First-principles data

DFT-r2SCAN gives ErNi2B2C (#139) an average interband ε₂ between 800 and 2500 nm of 19. DFT-r2SCAN gives YRu3Si2 (#191) a plasma energy ħω_p of 5.46 eV, an rms band velocity at the Fermi level of 5.59 ×10⁵ m/s, a ρ0λ product of 10.4 ×10⁻¹⁶ Ω m², a lowest Drude plasma frequency of 3.00 eV, a largest principal value of ωp of 8.45 eV and a product of resistivity and electron mean free path along the most favourable axis of 4.99 ×10⁻¹⁶ Ω m². DFT-r2SCAN gives Pd4SbAs (Cmc21) a NN Pd–As separation of 2.47 Å and a NN Pd–Sb separation of 2.64 Å. r2SCAN+U gives Co2FeSnO6 (R3) a pressure coefficient of the band gap dE_g/dP of -2.8 meV/GPa, a calculated volumetric deformation potential of the energy gap of 0.56 eV, a calculated dE_g^dir/d ln V of 1.14 eV, a fractional change in magnetic moment per fractional change in volume of 0.47 and a B of 199 GPa. r2SCAN+rVV10 shifted to the HSE06 gap predicts that (NH4)2Zn(H2P2O7)2·2H2O (#2) has a real part of the refractive index at 589 nm with the electric field 42° off the a axis of 1.53, a refractive index n at 46° from [010] (λ = 589 nm) of 1.54 and a refractive index (589 nm, 19° from c) of 1.57. r2SCAN shifted to the HSE06 gap predicts that PaMo6S8 (#148) has a calculated onset–gap separation (E_onset − E_gap) of 0.31 eV, a photon energy at which the direct absorption coefficient reaches 10 μm⁻¹ of 2.16 eV, an absorption coefficient at 589 nm from direct transitions of 8.5 per μm and an ideal PCE at 0.5 μm absorber thickness (direct transitions only) of 22.8 %. DFT-r2SCAN gives BaHfSi2O7 (#5) a size of the Hf NMR quadrupolar coupling CQ of 1296 MHz, a Hf NQR frequency ν_NQR (highest line) of 277 MHz, a principal EFG component Vzz at the Si site of -2.98 ×10²¹ V/m² and a quadrupole asymmetry parameter for silicon of 0.83. r2SCAN+rVV10 gives RbBr·H2O (#51) a size of the O NMR quadrupolar coupling CQ of 8.75 MHz, an O NQR frequency ν_NQR (highest line) of 2.38 MHz, a principal EFG component Vzz at the H site of 3.79 ×10²¹ V/m², a quadrupole asymmetry parameter for hydrogen of 0.12, a size of the H NMR quadrupolar coupling CQ of 0.262 MHz and a H NQR frequency ν_NQR (highest line) of 0.204 MHz. DFT-r2SCAN predicts that Pd7Zn (#139) has a calculated bandgap energy of 0.00 eV. r2SCAN+rVV10 predicts that RbCuCdS2 (#67) has a S 3p orbital occupancy per atom of 5.1 and an occupied S 3p band centre relative to the VBM of -2.46 eV. DFT-r2SCAN gives FeNi4Cu2 (#12) a plasma energy ħω_p of 5.76 eV, an rms band velocity at the Fermi level of 4.03 ×10⁵ m/s, a ρ0λ product of 8.54 ×10⁻¹⁶ Ω m², a lowest Drude plasma frequency of 5.61 eV, a largest principal value of ωp of 5.95 eV and a product of resistivity and electron mean free path along the most favourable axis of 7.61 ×10⁻¹⁶ Ω m². DFT-r2SCAN gives Y12Co5Al (Immm) an atomic volume of 24.7 Å³/atom.